Ni3CuO in Pm-3m, neutral O vacancy, 40-atom cell by r²SCAN => D(E) averaged from about 0.4 eV below to about 0.4 eV above EF 0.864 states/eV per atom, spin polarisation near the Fermi level -29.47 %, total spin moment ms of the cell 5.248 μB, largest on-site spin moment 0.705 μB
La3Y2ScTe6 in #12, neutral Te-on-Y antisite (Te_{Y}), 36-atom host supercell by r²SCAN => D(E) averaged from about 0.4 eV below to about 0.4 eV above EF 0.580 states/eV per atom
RhPd8 in I4/mmm by vdW-DF-cx => D(E) averaged from about 0.4 eV below to about 0.4 eV above EF 1.812 states/eV per atom
Fe6PtPdNi2 in #99 by GGA-PBEsol => D(E) averaged from about 0.4 eV below to about 0.4 eV above EF 0.936 states/eV per atom, spin polarisation near the Fermi level -40.86 %, G_Hill 84.19 GPa, modulus of elasticity (Hill average) 222.0 GPa, elastic stiffness c11 343.5 GPa, elastic stiffness c12 98.66 GPa
PtNi3Si5 in #156, neutral missing Ni atom (v_{Ni}) (next to 4 Si), 36-atom host supercell by LDA => D(E) averaged from about 0.4 eV below to about 0.4 eV above EF 0.292 states/eV per atom
Pt4Cu2Al9 in P3m1, Ga substituting for Al (site 6 of 9), 1 in 27 by r²SCAN => D(E) averaged from about 0.4 eV below to about 0.4 eV above EF 0.185 states/eV per atom
CsCl-type nickel monoaluminide, vanadium substitutional on Al, sublattice concentration 1/16 by TASK => D(E) averaged from about 0.4 eV below to about 0.4 eV above EF 0.440 states/eV per atom, spin polarisation near the Fermi level 7.18 %, total spin moment ms of the cell 2.235 μB, largest on-site spin moment 1.679 μB
Y2CuSe in #166 by HSE => D(E) averaged from about 0.4 eV below to about 0.4 eV above EF 0.597 states/eV per atom
corundum-type divanadium trioxide by AM05 => D(E) averaged from about 0.4 eV below to about 0.4 eV above EF 0.826 states/eV per atom, spin polarisation near the Fermi level 48.46 %, largest on-site spin moment 1.163 μB; vs experiment: ordered moment = 1.2 μB (for V)
Nb5Te in #12, I substitutional on Te (I_{Te}), sublattice concentration 1/4 by optB88-vdW => D(E) averaged from about 0.4 eV below to about 0.4 eV above EF 0.832 states/eV per atom
Zr3Zn4Se in I4/mcm by LDA => D(E) averaged from about 0.4 eV below to about 0.4 eV above EF 0.500 states/eV per atom
1T-tantalum disulphide in #164, O substitutional on S (O_{S}), dopant: O, 12.5% by SCAN+rVV10 => D(E) averaged from about 0.4 eV below to about 0.4 eV above EF 0.437 states/eV per atom
BaPtAl2 in #160, neutral missing Al atom (v_{Al}) (site 2 of 2), 32-atom host supercell by GGA-PBEsol => D(E) averaged from about 0.4 eV below to about 0.4 eV above EF 0.646 states/eV per atom
Pb3SnO in #221 by r²SCAN+rVV10 => D(E) averaged from about 0.4 eV below to about 0.4 eV above EF 0.267 states/eV per atom
Cu3AsS4 in #121, C substitutional on S (C_{S}), sublattice concentration 1/16 by GGA-PBEsol => D(E) averaged from about 0.4 eV below to about 0.4 eV above EF 0.350 states/eV per atom
CrIr5 in #65 by GGA-PBEsol => D(E) averaged from about 0.4 eV below to about 0.4 eV above EF 0.864 states/eV per atom, spin polarisation near the Fermi level 14.41 %, largest on-site spin moment 1.069 μB
Sc8Te3S in I4mm by r²SCAN => D(E) averaged from about 0.4 eV below to about 0.4 eV above EF 0.777 states/eV per atom
Sc4Mn4SiGe3 in #6 by HSE (remark: not the ground state) => D(E) averaged from about 0.4 eV below to about 0.4 eV above EF 0.362 states/eV per atom, spin polarisation near the Fermi level -63.35 %, largest on-site spin moment 4.195 μB, ΔE_mix vs. Pnma ScMnSi and Pnma ScMnGe -0.945 meV atom⁻¹
TiNbMo2N4 in #187, neutral Nb-on-Mo antisite (Nb_{Mo}), 32-atom host supercell by r²SCAN => D(E) averaged from about 0.4 eV below to about 0.4 eV above EF 0.376 states/eV per atom
W4Mo5 in I4/mmm, V substituting for W, 12.5% V by GGA-PBEsol => D(E) averaged from about 0.4 eV below to about 0.4 eV above EF 0.561 states/eV per atom
Pt5Ni3Cu8 in #12 by HSE => D(E) averaged from about 0.4 eV below to about 0.4 eV above EF 0.361 states/eV per atom
ZrFe4Al8 in #139 by GGA-PBEsol => D(E) averaged from about 0.4 eV below to about 0.4 eV above EF 0.550 states/eV per atom, spin polarisation near the Fermi level -18.03 %, largest on-site spin moment 1.302 μB
Hf2Ge in I4/mcm, Pd substituting for Ge, 12.5% Pd by r²SCAN => D(E) averaged from about 0.4 eV below to about 0.4 eV above EF 0.565 states/eV per atom
Ca4CuNi in Pmn21 by r²SCAN => D(E) averaged from about 0.4 eV below to about 0.4 eV above EF 0.707 states/eV per atom, ΔE_mix vs. Pnma Ca2Ni and Pnma Ca2Cu -0.507 meV atom⁻¹